HSE run on Pd2MnO6 [P-31m] finished: theoretical band gap E_g = 2.6 eV
HSE run on Sr3Ca2ZnN3Cl3 [Cm] finished: theoretical band gap E_g = 3.1 eV